Simulation summary

Sc2Co5ZnB2 [P4/mbm] by r²SCAN -> plasma frequency 2.17 eV, rms band velocity at the Fermi level 2.56 ×10⁵ m/s, ρλ 27.9 ×10⁻¹⁶ Ω m², lowest free-carrier plasma energy 1.82 eV, max. plasma freq. 2.74 eV, resistivity–mean free path product along the best axis 17.7 ×10⁻¹⁶ Ω m²